{"formula": "Hf₃La₂O₉", "sg": "P3̄c1, trigonal", "case": "ion: Cu, by: interstitial, directions: 1", "xc": "r2SCAN (on a learned potential's structures, which DFT didn't relax again where its forces were small, with any size correction from that potential's own relaxations)", "lowest energy barrier for long-range migration of interstitial Cu [eV]": 3.42}